First-principles data

SnSi3CGe3(010) surface (Amm2), slab thickness = 20.6 Å | BEEF-vdW | work function Φ: 4.7 eV
Sr2NiCuSb2 (P-6m2), neutral Sb vacancy (next to 3 Cu), 24-atom simulation cell | DFT-LDA (remark: doubtful) | N(E) within ~0.4 eV of EF: 0.446 states/eV per atom
CrRu2 (C2/m), (100) surface, 9.3 Å film | HSEsol | calculated energy gap: 0.0 eV
Ti6CoCu5(001) surface (C2/m), slab thickness = 12.6 Å | DFT-LDA | calculated energy gap: 0.0 eV
Sc5Si2Sb (Fmmm), Hf incorporated on the Sc sublattice (9-fold site), site fraction 1/20 | r²SCAN | energy of substitution: 0.4 eV
RhSbS3, Ir incorporated on the Rh sublattice in a sheet, site fraction 1/8 | PET-OMat-S (machine-learned potential) | energy of substitution: 0.3 eV
CdHg2Zn3S6 (P3m1), In substituting for Zn (site 1 of 3), 1 in 12 | r²SCAN | unit-cell parameter a: 3.989 Å | c-axis length: 19.98 Å | average nearest-neighbor distance at the 4-coordinate dopant site: 2.530 Å | atomic volume change ΔΩ/Ω0: 1.761 %
LaPt2Al3 (P6/mmm), neutral La vacancy, 36-atom simulation cell | HSE | N(E) within ~0.4 eV of EF: 0.407 states/eV per atom